| Compound | Symmetry | Method | Result |
|---|---|---|---|
| RbNbOI₄ | C2 | DFT (r2SCAN) | D_calc 4.57 g/cc; energy above the convex hull of competing phases 14 meV per atom; cohesion energy 3.50 eV per atom |
| La₃Pt₄Zn₄ | Immm | r²SCAN+rVV10 | K_0 107 GPa |